Calculated properties

We ran r2SCAN on In2Ni4YLa [Pmm2] and found that its Bader volume averaged over La sites is 21.7 Å^3, its Bader volume averaged over Y sites is 16.1 Å^3, its Bader volume averaged over Ni sites is 14.5 Å^3 and its Bader volume averaged over In sites is 25.9 Å^3.